Calculated properties

With DFT (r2SCAN), we obtain for Na2SiN2 [Ibam] a mean Bader charge (Na) of 0.84 e, a mean Bader charge (Si) of 3.09 e and a mean Bader charge (N) of -2.39 e.

Calculations on VWRu [P4/nmm] with DFT (r2SCAN) yield an interband ε2 (3 eV) of 28 and an interband ε2 (5 eV) of 13.

Calculations on Ca3GaAl intermetallic [Cmcm] with DFT (r2SCAN) yield a mean interband ε2 from 800 to 2500 nm of 24.

Calculations on K3TaPoSe3 [R3m] with r²SCAN+rVV10 yield an energy above hull of 26 meV/atom, a cohesive energy of 3.85 eV/atom, a density of 4.55 g/cm³ and a formation energy with spin-orbit coupling of -1.123 eV/atom.